Nb3Al2C2 in P63/mmc, (0001) surface / RPBE / ΔE_H (RPBE): -0.28 eV / OH adsorption energy (RPBE): -1.28 eV / ΔE_H* − ΔE_OH* from RPBE: 1.00 eV
Ag4Co3ReTe16 in P-1, (01-1) surface plane, slab: large / RPBE / ΔE_H (RPBE): -0.12 eV / ΔE_Cl (RPBE): -0.49 eV / RPBE adsorption energy difference E_ads(H) − E_ads(Cl): 0.37 eV
TmFe2Si2 in I4/mmm, (001) surface plane / RPBE (remark: relaxed again to a c axis 8% shorter than its try's) / ΔE_H (RPBE): -0.20 eV / CH3 adsorption energy (RPBE): 0.48 eV / ΔE_H* − ΔE_CH3* from RPBE: -0.68 eV
Heusler Ni2MnSn, (110) surface plane, slab: large / RPBE / ΔE_H (RPBE): -0.45 eV / CH3 adsorption energy (RPBE): 1.04 eV / ΔE_H* − ΔE_CH3* from RPBE: -1.49 eV
Au4Ge5P3 in P1, (100) surface, slab: large / RPBE / ΔE_H (RPBE): -0.66 eV / ΔE_Cl (RPBE): -0.92 eV / RPBE adsorption energy difference E_ads(H) − E_ads(Cl): 0.26 eV
Rh3SbTe2 in Cmcm, (100) surface plane / RPBE / ΔE_H (RPBE): -0.07 eV
Ni21B6Sb2 in Fm-3m, (111) surface plane / RPBE / ΔE_H (RPBE): -0.47 eV / OH adsorption energy (RPBE): 0.26 eV / ΔE_H* − ΔE_OH* from RPBE: -0.73 eV
Zr6C5O in C2/m, slab: large / RPBE / ΔE_H (RPBE): -0.15 eV
Nb4MoGe5Sb5 in P4/nmm, (001) surface plane / RPBE / ΔE_H (RPBE): -0.07 eV / CH3 adsorption energy (RPBE): 0.78 eV / ΔE_H* − ΔE_CH3* from RPBE: -0.84 eV
CuAu3Al2 in Pmn2_1, (120) surface plane, slab: large / RPBE / ΔE_H (RPBE): 0.16 eV / CO adsorption energy (RPBE): -0.40 eV / ΔE_H* − ΔE_CO* from RPBE: 0.55 eV
MoAs2 in C2/m, (20-1) surface / RPBE / ΔE_H (RPBE): 0.13 eV / OH adsorption energy (RPBE): 0.60 eV / ΔE_H* − ΔE_OH* from RPBE: -0.47 eV
Pd2GaSi in P2_1, (10-2) surface plane, slab: large / RPBE / ΔE_H (RPBE): 0.07 eV / CO adsorption energy (RPBE): -0.62 eV / ΔE_H* − ΔE_CO* from RPBE: 0.69 eV
Hf2Ta13Hg3 in Cmm2, (001) surface plane / RPBE / ΔE_H (RPBE): 0.03 eV
Rh4CuIn5 in P4/m, (310) surface plane / RPBE / ΔE_H (RPBE): -0.22 eV
Nb3Mo3Hg in P4/nmm, (001) surface plane / RPBE / ΔE_H (RPBE): 0.59 eV / OH adsorption energy (RPBE): 0.60 eV / ΔE_H* − ΔE_OH* from RPBE: -0.01 eV
Ca2Co20CuB6 in Fm-3m, (111) surface plane / RPBE / ΔE_H (RPBE): -0.62 eV
Sr2TaO4 in I4/mmm, (001) surface / RPBE / ΔE_H (RPBE): -0.49 eV
Mn8Ge in I4/mmm, (301) surface, slab: large / RPBE (remark: relaxed again to a c axis 7% shorter than its try's) / ΔE_H (RPBE): -0.57 eV / ΔE_N (RPBE): -1.11 eV / RPBE adsorption energy difference E_ads(H) − E_ads(N): 0.53 eV
TiCu2As2 in P-3m1, (01-11) surface plane, slab: large / RPBE / ΔE_H (RPBE): 0.59 eV / CO adsorption energy (RPBE): -0.61 eV / ΔE_H* − ΔE_CO* from RPBE: 1.20 eV
SrMg2N2 in P-3m1, (01-11) surface / RPBE / ΔE_H (RPBE): -0.18 eV
Mg5Pd2Pt4Tl in P4/mmm, (001) surface plane / RPBE / ΔE_H (RPBE): 0.03 eV
Ni2Ir5Pt2 in P-3m1, (0001) surface plane, slab: large / RPBE / ΔE_H (RPBE): -0.05 eV / ΔE_O (RPBE): 2.22 eV / RPBE adsorption energy difference E_ads(H) − E_ads(O): -2.27 eV
Ti2RuPd2 in I4/mmm, (001) surface plane, slab: large / RPBE / ΔE_H (RPBE): -0.05 eV / OH adsorption energy (RPBE): 0.06 eV / ΔE_H* − ΔE_OH* from RPBE: -0.11 eV
Ti4PdZnGa10 in Immm, (111) surface / RPBE / ΔE_H (RPBE): -0.17 eV
Zr4CN3 in R-3m, (01-18) surface plane / RPBE / ΔE_H (RPBE): -0.03 eV / OH adsorption energy (RPBE): -1.32 eV / ΔE_H* − ΔE_OH* from RPBE: 1.29 eV
OsSbSe in P2_1/c, (100) surface plane / RPBE / ΔE_H (RPBE): -0.17 eV
TaNi4Be in P4/nmm, (113) surface plane / RPBE / ΔE_H (RPBE): -0.58 eV / ΔE_N (RPBE): -0.68 eV / RPBE adsorption energy difference E_ads(H) − E_ads(N): 0.10 eV
LaMgNTe in R3m, (11-20) surface plane / RPBE (remark: relaxed again to a volume 10% larger than its try's) / ΔE_H (RPBE): 0.29 eV
HfZr3N4 in Pm-3m, (100) surface plane, slab: large / RPBE / ΔE_H (RPBE): -0.25 eV
Mg5RhPd5Pb in P4/mmm, (001) surface plane / RPBE / ΔE_H (RPBE): 0.10 eV
Hf3Ge2As4 in Pnma, (101) surface plane / RPBE / ΔE_H (RPBE): -0.58 eV
Pt4Cu2ZnAl in P4/mmm, (112) surface plane / RPBE / ΔE_H (RPBE): -0.51 eV / OH adsorption energy (RPBE): -0.05 eV / ΔE_H* − ΔE_OH* from RPBE: -0.46 eV